1. H-elimination step cyclo[CH$_{2}$CH$_{2}$CH$_{2}$CH$_{2}$CHCH]* → cyclo[CH$_{2}$CH$_{2}$CH$_{2}$CHCHCH]* + H* on a RuAl(110) slab with Al/Ru termination: optB88-vdW//rev-vdW-DF2 (remark: not checked against measurements) reaction energy with each species adsorbed separately -0.31 eV
2. the aqueous cleavage of the W-O bond of WO2(OH)-OWO2OH (a cluster model of WO3) by HF, 6 further explicit waters, etchant at 1 mol/L, an alternative to the lowest path found, a path on which the metal first binds the new group: LC-ωPBE-D3(BJ)/SMD//B3LYP-D4 (remark: this method missed its lab check; the vibrations don't confirm a saddle; the metal has fewer neighbors than in many solids, so may react far more easily than its film; the metal may hold too few waters; ωB97M-V's barriers on metals are below measured ones; forms with a further bridge, which can be much lower, were left out) ΔG‡(25 °C, largest rise from reactants or any earlier minimum) 68.3 kJ/mol
3. solid Lu(bipy)(C6H9O2)3 (C6H9O2 has SMILES CCC(=O)C=C(C)[O-]), molecular crystal, space group P21/c, 4 formula units per primitive cell, hypothetical packing copied from the Er analogue: PBE0-D4//rev-vdW-DF2 (remark: the same calculation in rev-vdW-DF2 missed its lab check on differences between like compounds) energy of sublimation in the static-lattice approximation 189.3 kJ/mol, subl. enthalpy (298 K, ΔE$_{static}$ − 2RT approximation) 184.4 kJ/mol, D4 dispersion correction to the static sublimation energy 193.1 kJ/mol
4. reaction 3 HfCpCl3(g) + 5 NH3(g) → Hf3N4(s) + 3 CpH(g) + 3/2 H2(g) + 1/2 N2(g) + 9 HCl(g): r²SCAN+rVV10//rev-vdW-DF2 (remark: this method missed its lab check, putting depositions too far uphill) E$_{elec}$(products) − E$_{elec}$(reactants) 9.70 eV, reaction free energy at 200 °C with each gas at 1 bar 5.07 eV, reaction free energy at 300 °C with each gas at 1 bar 4.40 eV, reaction free energy at 400 °C with each gas at 1 bar 3.73 eV
5. Si GB diffusion in fcc Ir (along the Σ7 (321)[$\bar{1}$11] symmetric tilt GB): r2SCAN meta-GGA (remark: this method missed its lab check) energy of substitutional Si relative to the lowest-energy Si configuration there 0.00 eV, energy difference between the substitutional Si–vacancy pair on Ir sites and the most stable state of Si there 1.09 eV, Si interstitial(cy) energy relative to the Si ground-state configuration there 0.22 eV
6. F_O defect in a-In-Ga-O (In/Ga = 1/1), at an O site originally bonded to Ga at 1.82 Å, In at 2.03 Å, Ga at 2.11 Å: HISS (remark: a learned potential made the glass; not checked against measurements; one site in one model) Fermi level, counted upwards from the conduction band minimum, at which the ion takes two electrons and parts into a neutral O vacancy and a distant ion (charge +1) 0.17 eV
7. outward B migration at the Si-terminated MoSi$_{2}$(10$\bar{1}$1) surface (hexagonal phase), 1.4 B atoms/nm², from its most stable site up to 2.15 Å deep to that on the surface: BEEF-vdW on rescaled rev-vdW-DF2 geometries (remark: not checked against measurements; not the effective barrier, as the route passes a lower minimum that would trap the atom) saddle-point energy relative to the initial site, ZPE not included 0.76 eV
8. hydroxylated m-HfO$_{2}$(001) at a bridging OH coverage of 7.6 nm⁻², S atom (bonded to H and C, and to Hf of the surface; accepting an H bond from O) of intact adsorbed EtSH, coverage 0.95 per nm²: r²SCAN on r²SCAN+rVV10 geometries ground-state Bader charge of S -0.06 e, q$_{Bader}$(S) with the core hole (hole charge included) -0.08 e, Bader electrons gained by the adsorbate upon core-hole creation (overestimates the charge transfer) 0.17